Hf0.5Zr0.5O2:Ti (Pca2₁, Ti on 6.25% of cation sites), (111) layer under equibiaxial strain of +2%, one Hf15Zr15Ti2O64 special quasi-random cell, domain-wall-free polarization reversal through the tetragonal phase / HSE06 on r²SCAN+rVV10 geometries (remark: not checked against measurements) / polarisation switching barrier: 45.7 meV per formula unit
polar orthorhombic (Pca21) HfO2 with Gd on 6.25% of the cation sites and Ta on 6.25% of the cation sites, stress-free, one quasi-random Hf28Gd2Ta2O64 cell, lowest unconstrained path found for polarization reversal in 32 formula units / PBEsol (remark: not checked against measurements) / polarisation switching barrier: 55.1 meV per formula unit